First-principles data

hydroxylated anatase TiO2(001), with 4.7 terminal OH per nm², O atom (bonded to C, and to Ti of the surface; accepting an H bond from O) of intact adsorbed acetylacetone (enol), coverage 0.78 per nm² | HSE06 ΔSCF on r²SCAN+rVV10 geometries (remark: not checked against measurements; the real surface's full reconstruction is left out) | O 1s core-electron binding energy (CEBE) shift referenced to O attached to C in an isolated Hacac molecule: 0.42 eV
bare W(110), O atom (bonded to C and Si, and to 2 W of the surface) of intact adsorbed Si(OEt)4, coverage 0.88 per nm² | PBEsol ΔSCF on r²SCAN+rVV10 geometries (remark: not checked against measurements; partly dissociated, with a bond stretched by over 18%; at best metastable, as a reacted form is lower) | core-level O 1s binding-energy shift (relative to O bonded to C and Si in gaseous Si(OEt)4, after adding the adsorbate-free surface's work function): -0.38 eV
monoclinic ZrO2, nearest-neighbor Ti_Zr–Ge_Zr pair, charge -2, atom: O with 1 Ti at 1.85 Å, 1 Ge at 2.02 Å and 1 Zr at 2.18 Å, 1.9 Å from the defect | PBEsol ΔSCF on r²SCAN geometries (remark: such values missed their lab check) | oxygen 1s core-electron binding energy minus its value at the same site in the defect-free lattice: -0.34 eV | O 1s XPS chemical shift vs. the mean of all oxygen sites in the defect-free crystal: -0.56 eV
hexagonal La2O3 [P-3m1], N on O's site next to Si on La's site, charge -2, on the O site with 6 La at 2.73 Å, atom: O with 1 Si at 1.76 Å and 3 La at 2.51 to 2.71 Å, 1.8 Å from the defect | r²SCAN ΔSCF (remark: such values missed their lab check) | oxygen 1s core-electron binding energy minus its value at the same site in the defect-free lattice: 0.29 eV | O 1s XPS chemical shift vs. the mean of all oxygen sites in the defect-free crystal: 0.43 eV | initial-state term of ΔEB(O 1s) (defective minus perfect crystal, same site): 0.20 eV | final-state contribution to the O 1s core-level shift relative to the same site in the perfect crystal: 0.09 eV
amorphous In-Ga-Zn oxide (In:Ga:Zn = 3:1:1), O atom (neighbours In at 2.03 Å (which has 6 O), In at 2.05 Å (6 O), In at 2.10 Å (6 O)), defect-free, quenched sample 8 | HSE06 ΔSCF on r²SCAN geometries (remark: not checked against measurements; a learned potential made the glass) | core-electron binding energy shift ΔCEBE of O 1s from the O mean in the defect-free film: -0.61 eV
monoclinic Ga2O3, nearest-neighbor Va_Ga–Ti_Ga pair, charge -2, on the Ga site with 4 O at 1.84 to 1.87 Å, atom: O with 2 Ga at 1.83 to 1.93 Å and 1 Ti at 1.99 Å, 1.8 Å from the defect | PBEsol ΔSCF on r²SCAN geometries (remark: such values missed their lab check) | oxygen 1s core-electron binding energy minus its value at the same site in the defect-free lattice: -1.23 eV | O 1s XPS chemical shift vs. the mean of all oxygen sites in the defect-free crystal: -1.12 eV
As1 Ga1, nearest-neighbor Zn_Ga–O_As pair, charge 0, atom: O with 3 Ga at 2.02 Å, part of the defect | r²SCAN ΔSCF (remark: such values missed their lab check; one k-point can split like atoms by about 0.3 eV) | O 1s core-level binding energy shift relative to substitutional O on the As site in charge state +1: -0.18 eV | initial-state component of the O 1s XPS chemical shift, referenced to oxygen substituting for arsenic in the +1 charge state: -0.21 eV | final-state component of the O 1s CLS (vs. O_As with q = +1): 0.03 eV
HfO2 film on the Si(001) substrate, O atom (bonded to 1 Si at 1.63 Å and 1 Hf at 2.08 Å with an angle of 131°; 2.0 Å from the defect's centre; 0.9 Å into the amorphous HfO2 from the interface) at a Si vacancy (charge 0; 0.4 Å into the Si from the interface) in a stack | r²SCAN ΔSCF on HSE06 geometries (remark: atoms' shifts narrowly missed their lab check; one small model of the interface) | O 1s core-level shift relative to the same atom in the defect-free structure: -1.58 eV
non-crystalline In–Ga–Zn oxide with [In]:[Ga]:[Zn] = 2:3:1, O atom (neighbours Ga at 1.86 Å (which has 4 O), Zn at 2.15 Å (5 O), In at 2.19 Å (5 O), In at 2.23 Å (6 O); 3.33 Å from the defect) at an O vacancy (charge 0; the missing O was bonded to 2 In and 2 Ga; nearest metals Ga at 1.7 Å, In at 1.9 Å, Ga at 2.6 Å, In at 2.7 Å and Ga at 3.6 Å) | HSE06 ΔSCF on r²SCAN geometries (remark: not checked against measurements; a learned potential made the glass) | core-electron binding energy shift ΔCEBE of O 1s from the O mean in the defect-free film: -0.61 eV
indium zinc oxide (amorphous, 1 In per 2 Zn), O atom (of a hydroxyl; neighbours Zn at 1.97 Å (which has 4 O), Zn at 2.13 Å (5 O), In at 2.41 Å (6 O); H at 0.972 Å; 0.97 Å from the defect) at interstitial H (charge -1; as a hydroxyl; nearest metals Zn at 2.5 Å, Zn at 2.5 Å, In at 2.7 Å, In at 2.9 Å and Zn at 3.0 Å) | HSE06 ΔSCF on r²SCAN geometries (remark: a learned potential made the glass; it may ionize in a larger cell; metals trap two of the electrons, and in HSE06 such forms are almost never as stable as charge +1; includes a lasting rearrangement of the glass; without the cell's charged background, about 0.2 eV higher per unit of positive charge) | core-electron binding energy shift ΔCEBE of O 1s from the O mean in the defect-free film: 2.05 eV
rhombohedral perovskite LaAlO3, nearest-neighbor Va_Al–Si_Al pair, charge -2, atom: O with 1 Al at 1.81 Å and 4 La at 2.40 to 2.71 Å, 2.0 Å from the defect | r²SCAN ΔSCF (remark: such values missed their lab check) | O 1s XPS chemical shift relative to the defect-free host: -1.07 eV | O 1s initial-state CLS vs. defect-free bulk: -0.90 eV | final-state relaxation contribution to the O 1s BE shift from the perfect-lattice value: -0.17 eV
monoclinic HfO2(001) slab supported on non-crystalline SiO2, O atom (bonded to 4 Hf at 2.13 to 2.25 Å; 3.0 Å from the defect's centre; 2.7 Å into the monoclinic HfO2 from the interface) at an O vacancy (charge 0; 3.5 Å into the monoclinic HfO2 from the interface) in a stack | r²SCAN ΔSCF on HSE06 geometries (remark: atoms' shifts narrowly missed their lab check; one small model of the interface) | O 1s core-level shift (CLS) referenced to the mean binding energy within the m-HfO2 in the absence of the defect: 0.47 eV
alpha-Al2O3 [#167], nearest-neighbor La_Al–C_Al pair, charge -1, atom: O with 1 C at 1.38 Å, 2 Al at 1.95 Å and 1 La at 2.20 Å, 1.4 Å from the defect | PBEsol ΔSCF on r²SCAN geometries (remark: such values missed their lab check) | O 1s XPS chemical shift relative to the defect-free host: 0.71 eV
indium zinc oxide (amorphous, 5 In per 1 Zn), O atom (neighbours Zn at 1.97 Å (which has 4 O), In at 2.07 Å (6 O), In at 2.14 Å (5 O); 2.97 Å from the defect) at interstitial H (charge -1; as H on metal; nearest metals In at 1.8 Å, In at 1.9 Å, In at 3.0 Å, In at 3.5 Å and Zn at 3.6 Å) | HSE06 ΔSCF on r²SCAN geometries (remark: not checked against measurements; a learned potential made the glass; usually not the lowest form at this charge; without the cell's charged background, about 0.2 eV higher per unit of positive charge) | core-electron binding energy shift ΔCEBE of O 1s from the O mean in the defect-free film: -0.14 eV
non-crystalline In–Ga–Zn oxide with [In]:[Ga]:[Zn] = 3:2:1, O atom (neighbours Ga at 1.81 Å (which has 4 O), Ga at 1.88 Å (5 O), In at 2.10 Å (6 O); 3.45 Å from the defect) at an O vacancy holding one H (charge +1; as H on metal; the missing O was bonded to 3 In and 1 Ga; nearest metals In at 2.1 Å, In at 2.3 Å, In at 2.3 Å, Ga at 2.4 Å and Ga at 3.7 Å) | HSE06 ΔSCF on r²SCAN geometries (remark: not checked against measurements; a learned potential made the glass; without the cell's charged background, about 0.2 eV higher per unit of positive charge) | core-electron binding energy shift ΔCEBE of O 1s from the O mean in the defect-free film: -0.82 eV
bare (110)-oriented molybdenum surface, O atom (bonded to C, and to Mo of the surface) of intact adsorbed Cr(CO)6, at a coverage of 0.89/nm² | r²SCAN ΔSCF on r²SCAN+rVV10 geometries (remark: not checked against measurements) | ΔBE(O 1s) vs. O bonded to C in Cr(CO)6(g) (adsorbate-free surface work function Φ added): -4.75 eV | O 1s BE shift, initial-state part (adsorbate-free surface WF added, reference: O bonded to C in gas-phase Cr(CO)6): -1.44 eV | electronic relaxation part of the work-function-corrected oxygen 1s XPS shift vs. O attached to C in Cr(CO)6 vapour (Φ of the adsorbate-free surface added): -3.31 eV
a-ZrO2 on a-Al2O3, O atom (bonded to 3 Zr at 2.03 to 2.27 Å; 1.7 Å from the defect's centre; 2.6 Å into the amorphous ZrO2 from the interface) at an O vacancy (charge 0; 4.1 Å into the amorphous ZrO2 from the interface) in a stack | PBEsol ΔSCF on HSE06 geometries (remark: atoms' shifts narrowly missed their lab check; one small model of the interface; includes a wider rearrangement of the stack) | O 1s core-level shift relative to the same atom in the defect-free structure: -0.04 eV | O 1s chemical shift due to initial-state effects, relative to the same atom in the defect-free system: 0.06 eV | O 1s ΔBE, final-state part (with defect minus without, same atom): -0.10 eV
indium gallium oxide (amorphous, 2 In per 1 Ga), O atom (neighbours Ga at 1.88 Å (which has 4 O), Ga at 1.91 Å (4 O), In at 2.30 Å (6 O), In at 2.34 Å (6 O); 3.99 Å from the defect) at an O vacancy holding one H (charge +1; as H on metal; the missing O was bonded to 3 In and 1 Ga; nearest metals In at 2.2 Å, In at 2.2 Å, In at 2.2 Å, Ga at 2.3 Å and Ga at 4.0 Å) | r²SCAN ΔSCF (remark: not checked against measurements; a learned potential made the glass; without the cell's charged background, about 0.2 eV higher per unit of positive charge) | core-electron binding energy shift ΔCEBE of O 1s from the O mean in the defect-free film: 0.50 eV
non-crystalline In–Ga–Zn oxide with [In]:[Ga]:[Zn] = 1:2:1, O atom (neighbours Ga at 1.85 Å (which has 4 O), Ga at 1.86 Å (4 O), Zn at 2.03 Å (4 O); 3.43 Å from the defect) at an O vacancy (charge 0; the missing O was bonded to 1 In, 1 Ga and 1 Zn; nearest metals In at 1.3 Å, Ga at 1.7 Å, Zn at 3.2 Å, In at 3.4 Å and Zn at 3.5 Å) | r²SCAN ΔSCF (remark: not checked against measurements; a learned potential made the glass; includes a lasting rearrangement of the glass) | core-electron binding energy shift ΔCEBE of O 1s from the O mean in the defect-free film: 0.20 eV
amorphous In-Ga-Zn oxide (In:Ga:Zn = 1:3:6), O atom (neighbours Zn at 1.95 Å (which has 4 O), Ga at 1.96 Å (3 O), Zn at 1.98 Å (4 O), In at 2.21 Å (5 O); 3.21 Å from the defect) at an O vacancy (charge 0; the missing O was bonded to 1 Ga and 2 Zn; nearest metals Zn at 1.3 Å, Ga at 1.6 Å, Ga at 2.8 Å, Zn at 2.9 Å and Zn at 3.4 Å) | HSE06 ΔSCF on r²SCAN geometries (remark: not checked against measurements; a learned potential made the glass) | core-electron binding energy shift ΔCEBE of O 1s from the O mean in the defect-free film: 0.03 eV
a-Al2O3 on a-InGaZn4O7, O atom (bonded to 3 Al at 1.73 to 2.00 Å; 2.4 Å from the defect's centre; 2.1 Å into the amorphous Al2O3 from the interface) at Zn on Al's site (charge -1; 0.2 Å into the amorphous InGaZn4O7 from the interface) in a stack | HSE06 ΔSCF (remark: atoms' shifts narrowly missed their lab check; one small model of the interface) | O 1s core-level shift relative to the same atom in the defect-free structure: -0.74 eV
monoclinic ZrO2(010) between TiN(001) electrodes with 5.5 more O per nm², O atom (bonded to 2 Zr at 1.98 to 2.39 Å and 1 Ti at 1.99 Å; 2.7 Å from the defect's centre; 2.1 Å into the monoclinic ZrO2(010) from the electrode's outer plane) at Cl on N's site (in the electrode's outer plane) in a stack | LAK ΔSCF on r²SCAN geometries (remark: atoms' shifts narrowly missed their lab check; one small model of the interface; the shift's zero is unsure by a few tenths of an eV) | O 1s binding energy shift referenced to the average in defect-free monoclinic ZrO2(010) at 3–5.5 Å from the metal: -0.74 eV
cubic Y2O3, Bi_Y, charge -2, on the Y site with 6 O at 2.25 to 2.33 Å, atom: O with 3 Y at 2.13 to 2.23 Å, 3.4 Å from the defect | PBEsol ΔSCF on r²SCAN geometries (remark: such values missed their lab check) | O 1s XPS chemical shift relative to the defect-free host: -1.24 eV
Ti3AlC(001)/a-HfO2/Ti3AlC(001) stack, O atom (bonded to 1 Ti at 1.95 Å and 3 Hf at 2.03 to 2.70 Å; 2.8 Å from the defect's centre; 1.9 Å into the amorphous HfO2 from the electrode's outer plane) at interstitial N (0.3 Å outside the electrode's outer plane) in a stack | LAK ΔSCF on r²SCAN geometries (remark: atoms' shifts narrowly missed their lab check; one small model of the interface; the stack's own moments are left out) | O 1s core-level shift relative to the same atom in the defect-free structure: -0.21 eV